Computed values

According to GFN1-xTB (tight binding), B₈N₄As₃P (R3m) has an energy of mixing ΔE_mix (reference states: B₂NP and B₂NAs, both in space group R3m) of 15.36 meV atom⁻¹.